Formula; Symmetry; Case; Functional; Calculated energy gap [eV]
tetragonal La₂RhGa; P4/mmm; -; PBEsol+DMFT; 0.00
monoclinic ordered Al₀.₅Ga₀.₅SbO₄; P2; (001) in-plane biaxial strain of -0.5%; HSE06; 3.75